| Compound | Space group | Case | Theory | Remark | Result |
|---|---|---|---|---|---|
| Ti$_{9}$Ge$_{2}$Te$_{16}$ | Cm | near configuration | r²SCAN | - | density of states within about 0.4 eV of the Fermi energy 0.474 states/eV per atom |
| CoNi3Cu4 | P-4m2 | Mn substituting for Co, 1 in 4 | PBEsol | - | density of states within about 0.4 eV of the Fermi energy 0.967 states/eV per atom; spin polarization near the Fermi level -45.20 %; cell spin magnetic moment 12.66 μB; max. atomic spin moment m$_{s}$ 3.324 μB |
| PtTe2 | P-3m1 | Bi substituting for Pt, 1 in 9 | r2SCAN-L | doubtful | density of states within about 0.4 eV of the Fermi energy 0.397 states/eV per atom |
| Zr$_{5}$Sb$_{3}$As | P6$_{3}$/mcm | Pb atom occupying a Sb lattice site (PbSb), on 1 of 12 sublattice sites | r2SCAN+SOC | - | density of states within about 0.4 eV of the Fermi energy 0.518 states/eV per atom |
| B8 AlP | - | Ir atom occupying an Al lattice site (IrAl), doped with 4.17% iridium | HISS | - | density of states within about 0.4 eV of the Fermi energy 0.069 states/eV per atom |
| Y$_{3}$Ir | Pnma | - | optPBE-vdW | - | density of states within about 0.4 eV of the Fermi energy 1.039 states/eV per atom |
| La$_{2}$Pd$_{3}$TiGe$_{4}$ | C222 | - | PBEsol | - | density of states within about 0.4 eV of the Fermi energy 0.503 states/eV per atom |
| Ba$_{2}$Ag$_{3}$ZnAl$_{4}$ | P$\bar{4}$m2 | neutral Ba vacancy (VBa), 40-atom supercell | rev-vdW-DF2 | - | density of states within about 0.4 eV of the Fermi energy 0.589 states/eV per atom |
| Ta$_{6}$SbAs$_{8}$P$_{3}$ | Cm | dopants far apart | PBEsol | - | density of states within about 0.4 eV of the Fermi energy 0.157 states/eV per atom |
| Sn2Ge3C | P3m1 | - | r²SCAN | - | density of states within about 0.4 eV of the Fermi energy 0.117 states/eV per atom |
| Ta$_{2}$V$_{3}$Mo | R$\bar{3}$m | neutral Mo antisite on the vanadium site (Mo$_{\mathrm{V}}$), 24-atom supercell | HSE06 | - | density of states within about 0.4 eV of the Fermi energy 0.321 states/eV per atom |
| alpha-Ta2C | P-3m1 | Re substituting for Ta, 1 in 18 | HSE06 | - | density of states within about 0.4 eV of the Fermi energy 0.245 states/eV per atom |
| SrYPt2P2 | P-3m1 | As substituting for P, 1 in 8 | BEEF-vdW | - | density of states within about 0.4 eV of the Fermi energy 0.337 states/eV per atom |
| RhNiAuIn | F$\bar{4}$3m | - | r2SCAN+rVV10 | - | density of states within about 0.4 eV of the Fermi energy 0.589 states/eV per atom |
| CuAl$_{5}$ | P$\bar{6}$m2 | neutral Cu antisite on the Al site (CuAl) (site 2 of 3), 24-atom supercell | GAM | - | density of states within about 0.4 eV of the Fermi energy 0.379 states/eV per atom |
| Pt$_{2}$CuAl$_{3}$ | P4/mmm | - | r²SCAN | - | density of states within about 0.4 eV of the Fermi energy 0.272 states/eV per atom |
| Sr2Au3Zn4Al | C222 | Ga substituting for Au (5-fold site), 1 in 9 | N12 | - | density of states within about 0.4 eV of the Fermi energy 0.439 states/eV per atom |
| Ta$_{2}$AgF$_{12}$ | P$\bar{1}$ | - | SOGGA | - | density of states within about 0.4 eV of the Fermi energy 0.215 states/eV per atom |
| Pd$_{2}$BiO$_{4}$ | P$\bar{1}$ | Pb atom occupying a Bi lattice site (PbBi), on 1 of 4 sublattice sites | r²SCAN | - | density of states within about 0.4 eV of the Fermi energy 0.136 states/eV per atom |
| TaTi$_{3}$Si$_{4}$ | Cmc2$_{1}$ | - | v2-sregTM | - | density of states within about 0.4 eV of the Fermi energy 0.465 states/eV per atom |
| Cu$_{6}$Zn$_{5}$Ge | P2/m | neutral Cu vacancy (VCu) (next to 4 Cu, 1 Ge and 7 Zn), 24-atom supercell | PBEsol | - | density of states within about 0.4 eV of the Fermi energy 0.261 states/eV per atom |
| Sr$_{2}$Ca$_{6}$RhAg | Fm$\bar{3}$m | Ba atom occupying a Sr lattice site (BaSr), on 1 of 8 sublattice sites | BLYP | - | density of states within about 0.4 eV of the Fermi energy 0.672 states/eV per atom |
| Zr4PtIn2Ga | I4/mmm | - | r²SCAN | - | density of states within about 0.4 eV of the Fermi energy 0.658 states/eV per atom; mixing enthalpy with respect to P4/mmm Zr$_{4}$PtIn$_{3}$ and P4/mmm Zr$_{4}$PtGa$_{3}$ 16.58 meV per atom |
| V$_{3}$W$_{5}$ | Im$\bar{3}$m | Zr atom occupying a W lattice site (Zr$_{\mathrm{W}}$) (next to 8 W), on 1 of 20 sublattice sites | PBEsol | - | density of states within about 0.4 eV of the Fermi energy 0.705 states/eV per atom |
| Nb$_{12}$Cu$_{3}$Pb | Fm$\bar{3}$ | - | PBEsol | - | density of states within about 0.4 eV of the Fermi energy 1.213 states/eV per atom; mixing enthalpy with respect to Pm$\bar{3}$n Nb$_{3}$Cu and Pm$\bar{3}$n Nb$_{3}$Pb 30.59 meV per atom |
| Zr3C2O | C2/m | - | BEEF-vdW | - | density of states within about 0.4 eV of the Fermi energy 0.279 states/eV per atom |
| Y$_{6}$Sb$_{5}$Se | C2/m | neutral Y vacancy (VY) (site 2 of 2), 36-atom supercell | LDA | - | density of states within about 0.4 eV of the Fermi energy 0.218 states/eV per atom |
| CoNi2Sb | P4/mmm | - | HSE06 | - | density of states within about 0.4 eV of the Fermi energy 0.500 states/eV per atom; arithmetic mean of the Voigt and Reuss shear moduli 88.24 GPa; E$_{Hill}$ 231.1 GPa; elastic tensor component C$_{11}$ 313.4 GPa; elastic tensor component C$_{12}$ 136.9 GPa; elastic tensor component C$_{13}$ 152.0 GPa |
| TaW$_{3}$S$_{2}$Se$_{6}$ | Pm | - | OFR2 | - | density of states within about 0.4 eV of the Fermi energy 0.263 states/eV per atom |
| α-Ti | P6$_{3}$/mmc | - | optPBE-vdW | - | density of states within about 0.4 eV of the Fermi energy 1.365 states/eV per atom |
| Ti$_{4}$NbAl$_{11}$ | P4mm | neutral Al vacancy (VAl) (site 4 of 7), 64-atom supercell | MS0 | - | density of states within about 0.4 eV of the Fermi energy 0.433 states/eV per atom |
| AgPS | Pnma | Te substituting for S, 1 in 8 | PBEsol | - | density of states within about 0.4 eV of the Fermi energy 0.114 states/eV per atom |